Fm-3m MgO (100) on Im-3m W (100) | r2SCAN+rVV10 (remark: this method missed its lab check) | film k-value (static, out-of-plane) 9.84
Ge in Co at 700 K | r²SCAN | segregation free energy at grain boundaries (ΔF_seg) -0.356 eV | segregation energy at the most favourable site -0.437 eV | solute relaxation volume 2.526 Å^3
La in place of Ti at the interface of C49-TiSi2(010) on Si(001), 1.69×10¹⁴ per cm² | r²SCAN (remark: the contact is strongly strained; a lone dopant may differ; an idealized interface; this method failed its lab check) | impurity segregation energy at the interface with respect to the C49-TiSi2 bulk -3.61 eV
Fd-3m Ge (100) on Fm-3m NiO (100) | r2SCAN+rVV10 | interface separation energy 1.03 J m⁻² | d_min (film–substrate) 2.36 Å | interface dipole (ID) 0.16 eV
Pb(001) on TiO2(101) (anatase structure) | r2SCAN+rVV10 with HSE06 band edges | n-SBH 0.21 eV
1L MoTe2 channel with a Hf0.5Sc0.5O1.5N0.17 dielectric | r²SCAN (remark: a learned potential made the glass; this method failed its lab check) | insulator density 6.571 g/cc | optical dielectric constant of the insulator 4.363
Fm-3m Ni (100)/Pnma CaMnO3 (010) contact | r2SCAN+rVV10 with HSE06 band edges (remark: this method failed a lab check: a barrier's change between two metals on one substrate) | n-SBH -0.19 eV | p-SBH 2.10 eV
P63/mmc Ti2AlN(0001) on Fm-3m CoSi2(111) | r2SCAN+rVV10 | interface separation energy 4.76 J m⁻² | d_min (film–substrate) 2.39 Å | work function of Ti2AlN minus that of CoSi2 -0.25 eV
I-42d CdGeAs2 (101) grown on I-42d ZnSnAs2 (101), fit 2 | r2SCAN+rVV10 (remark: not checked against measurements) | valence band offset E_v(CdGeAs2) − E_v(ZnSnAs2) -0.04 eV | conduction band offset E_c(CdGeAs2) − E_c(ZnSnAs2) -0.20 eV
Pnnm Pd2B (110) on P6_3/mmc SrIn2P2 (0001) | r2SCAN+rVV10 | d_min (film–substrate) 2.57 Å | interface dipole (ID) 0.16 eV
Ga0.5625Al0.4375N–In0.0625Al0.75Ga0.1875N heterointerface on a (0001) GaN substrate | HSE06 + spin-orbit coupling | conduction band offset E_c(In0.0625Al0.75Ga0.1875N) − E_c(Ga0.5625Al0.4375N) 0.202 eV | calculated band gap E_g of Ga0.5625Al0.4375N 4.003 eV | calculated band gap E_g of In0.0625Al0.75Ga0.1875N 4.361 eV
C2/m Al2O3(100) on P-4m2 HgCdTe2(001) [zincblende (100)] | r2SCAN+rVV10 | interface separation energy 0.27 J m⁻² | d_min (film–substrate) 3.02 Å | interface dipole (ID) -0.17 eV
4H-SiC channel with a SiN0.8O0.8 dielectric | dielectric-dependent PBE0 (remark: a learned potential made the glass) | calculated dielectric film band gap (E_g) 6.428 eV
P213 PdGa(100) on Pmc21 AlGaN2(010) [wurtzite (10-10)] | r2SCAN+rVV10 | d_min (film–substrate) 1.97 Å | interface dipole (ID) -0.06 eV
crystalline WZrN2 on amorphous HfO2 with 4.5 O/nm² between them | r²SCAN (remark: a learned potential made the glass; this method failed its lab check) | effective workfunction Φ_eff 4.341 eV
Sn0.0625Ge0.9375–Ga0.875In0.125As heterointerface on a (110) Ge substrate | HSE06 + spin-orbit coupling | valence band offset E_v(Sn0.0625Ge0.9375) − E_v(Ga0.875In0.125As) 0.640 eV | calculated band gap E_g of Sn0.0625Ge0.9375 0.482 eV | calculated band gap E_g of Ga0.875In0.125As 1.110 eV
Pm-3m ZrRu(111) on P63/mmc MoTe2(0001) | r2SCAN+rVV10 with HSE06 band edges (remark: this method failed a lab check: a barrier's change between two metals on one substrate) | n-SBH 0.36 eV | p-SBH 0.85 eV
In2Se3-tet/ZrNI vdW heterojunction | r2SCAN+rVV10 with HSE06 band edges | conduction band offset E_c(In2Se3-tet) − E_c(ZrNI) 0.241 eV
P4/mmm CoPt (001)/P-1 HfZrO4 (001) [baddeleyite (001)] contact | r2SCAN+rVV10 with HSE06 band edges (remark: this method failed a lab check: a barrier's change between two metals on one substrate) | n-SBH 1.32 eV | p-SBH 4.05 eV
Fddd Sc2Te3(001) on R-3m Ba3Nb2O8(01-12) | r2SCAN+rVV10 with HSE06 band edges | valence band offset E_v(Sc2Te3) − E_v(Ba3Nb2O8) 3.96 eV | conduction band offset E_c(Sc2Te3) − E_c(Ba3Nb2O8) -1.90 eV
Rh(001) on Al2O3(0001) (corundum structure) | r2SCAN+rVV10 with HSE06 band edges | n-SBH 5.48 eV
P-3m1 PtS2(0001) on P-3m1 Li2CeN2(0001) | r2SCAN+rVV10 | interface separation energy 0.70 J m⁻² | d_min (film–substrate) 2.78 Å | interface dipole (ID) 2.33 eV
WSi2/InAs (001) Schottky contact | r²SCAN | γ_int 2.16 J m⁻²
Bi3Fe in contact with SiO2 | r2SCAN with HSE06 band edges (remark: a learned potential made the glass; doubtful) | p-SBH 5.208 eV